compound  space group  theory  result
NbMoCN  P-6m2  DFT-PBEsol  N(E) within ~0.4 eV of EF 0.344 states/eV per atom
MnRu5Al4  P4/mmm  DFT-PBEsol  N(E) within ~0.4 eV of EF 0.705 states/eV per atom; electron spin polarization in an energy window around EF 19.87 %; largest on-site spin moment 2.527 μB